Within r²SCAN+rVV10, a vacuum-separated ZrO2 (011) slab containing 8 cation planes and constructed from the non-centrosymmetric orthorhombic structure (space group Pca2_1) (polar c axis, -1.5% in-plane biaxial strain, 1 OH⁻ on the P+ face and 1 H⁺ on the P− face per 37 Å²) (remark: not checked against measurements) is found to have an effective coordination number in cation layer 7 (counted from the polarization's positive face) of 6.8 and an effective coordination number in cation layer 8 (counted from the polarization's positive face) of 5.3.
Within r²SCAN+rVV10, a free-standing (100) film of 12 cation layers cut from tetragonal (P42/nmc) Hf0.5Zr0.5O2 (indexed on a 3.6 × 3.6 × 5.2 Å cell, Hf and Zr in alternate planes, bare) (remark: not checked against measurements; it may have no barrier to the lower form; only metastable) is found to have an effective coordination number in cation layer 7 (counted from the face with the higher vacuum level) of 6.7, an effective coordination number in cation layer 8 (counted from the face with the higher vacuum level) of 6.3, an effective coordination number in cation layer 9 (counted from the face with the higher vacuum level) of 6.6, an effective coordination number in cation layer 10 (counted from the face with the higher vacuum level) of 6.1, an effective coordination number in cation layer 11 (counted from the face with the higher vacuum level) of 6.6 and an effective coordination number in cation layer 12 (counted from the face with the higher vacuum level) of 5.6.